bare (110) surface of rutile TiO₂, recoil ejection of Ti from the surface, individual trajectory of titanium recoiling perpendicularly outward from 1.44 Å below the slab's highest atom, initial kinetic energy 27.24 eV, 5 Ti–O bonds to the surface, 0 K, 1.15 nm² cell by r2SCAN molecular dynamics → greatest force pulling the Ti back 10.57 eV/Å, rise of the Ti at the greatest force 1.79 Å, angle of its flight from the normal (as the Ti comes clear) 0 degrees, kinetic energy of its lateral motion (as the Ti comes clear) 0.00 eV, kinetic energy of the slab (as the Ti comes clear) 3.14 eV, largest displacement in the slab (as the Ti comes clear) 1.36 Å